Cd incorporated on the Y sublattice (Cd_Y) in trigonal YOF was studied in r2SCAN, where its distance from the Cd atom to its nearest neighbour, O (charge +1) equals 2.14 Å, its displacement of the Cd atom from the lattice site (charge +1) equals 0.44 Å, its distance from the Cd atom to its nearest neighbour, O (charge 0) equals 2.27 Å, its displacement of the Cd atom from the lattice site (charge 0) equals 0.03 Å, its distance from the Cd atom to its nearest neighbour, O (charge -3) equals 2.49 Å and its displacement of the Cd atom from the lattice site (charge -3) equals 0.50 Å.